Simulation summary

r2SCAN+rVV10 gives a surface Al atom (bonded to 4 O, and to F of the adsorbate; 1.5 Å below the adsorbate-free surface's top heavy atom) beside reacted ClF3 (split into ClFO (with O from the slab, with no bond to the surface) and 2 × F (on Al)) on amorphous Al2O3 surface at a coverage of 7.2 OH per nm² (surface concentration Γ = 0.90 nm⁻²) (remark: one small patch, and a learned potential made the glass; the surface is metastable, as it has a lower form; other products may be lower) a smallest bond length d(Al–O) of 1.77 angstrom, a largest bonded Al–O distance of 2.21 angstrom and a bond length between surface Al and adsorbate F of 1.68 angstrom.